Simulation summary

rutile TiO₂ (P4₂/mnm), aluminum atom occupying a titanium lattice site (Al_{Ti}), charge +1, spin 1, about Cs symmetry, nucleus: Ti with 6 O at 1.83 to 2.15 Å, 2.15 Å from the atom with the most spin by HSE06 hybrid DFT -> isotropic part of the ⁴⁷Ti hyperfine tensor 3.06 MHz, dipolar hyperfine constant T for ⁴⁷Ti (A∥ = a_iso + 2T) -0.08 MHz, quadrupole coupling constant eQV_zz/h for titanium-47 21.9 MHz, EFG asymmetry parameter η 0.76, spin density integrated over the atom's Voronoi cell -0.033 electrons, spin-up minus spin-down s occupation in the atom's PAW sphere -0.002 electrons
4H-SiC, titanium atom occupying a silicon lattice site (Ti_{Si}), 4H polytype, charge -1, spin 1/2, on the quasi-cubic site of Si, about C1 symmetry, nucleus: Ti with 4 C at 2.02 to 2.12 Å, part of the defect and with the most spin by r2SCAN on HSE06 geometries (remark: transition-metal guests' couplings missed their lab check; not fully relaxed; sensitive to the k-mesh; much of the isotropic part may be the PAW potential's error; the orbital term is left out, and may be large; in a test radical the isotropic part was over 25% off the all-electron value) -> isotropic part of the ⁴⁷Ti hyperfine tensor 11.1 MHz
β-Si₃N₄, titanium at an interstitial site (Tiᵢ), charge +2, spin 1, about S6 symmetry, nucleus: Ti with 6 N at 2.39 Å, part of the defect and with the most spin by HSE06 hybrid DFT (remark: transition-metal guests' couplings missed their lab check; much of the isotropic part may be the PAW potential's error; the orbital term is left out, and may be large) -> isotropic part of the ⁴⁷Ti hyperfine tensor 39.1 MHz
monoclinic HfO₂ (P2₁/c), titanium-vacancy pair (Ti_{Hf}–V_{O}), charge -2, spin 1, on the O site with 4 Hf at a mean 2.20 Å, about C1 symmetry, nucleus: Ti with 6 O at 2.13 to 2.29 Å, part of the defect and with the most spin by PBEsol on HSE06 geometries (remark: transition-metal guests' couplings missed their lab check; much of the isotropic part may be the PAW potential's error; the orbital term is left out, and may be large) -> isotropic part of the ⁴⁷Ti hyperfine tensor 20.2 MHz
tetragonal SrTiO3 (I4/mcm), Cu on Ti's site, charge -1, spin 1, about C1 symmetry, nucleus: Ti with 6 O at 1.91 to 2.01 Å, 3.9 Å from the atom with the most spin, mean of 3 alike by DD-PBE0 on HSE06 geometries (remark: hardly checked against measurements for such a metal; some of the distortion may be the host's own) -> isotropic part of the ⁴⁷Ti hyperfine tensor -4.35 MHz, dipolar hyperfine constant T for ⁴⁷Ti (A∥ = a_iso + 2T) -0.95 MHz